Calculated properties

At the HSE06 on r²SCAN geometries level, a Zn atom (bonded to 5 O; 2.80 Å from the defect) at interstitial H (charge -1; as a hydroxyl; nearest metals Ga at 2.6 Å, Zn at 2.6 Å, Zn at 2.8 Å, In at 2.9 Å and In at 3.1 Å) in amorphous InGaZnO4 (remark: such values missed their lab check; a learned potential made the glass; metals trap two of the electrons, and in HSE06 such forms are almost never as stable as charge +1) shows a C_Q(⁶⁷Zn) of -22.4 MHz.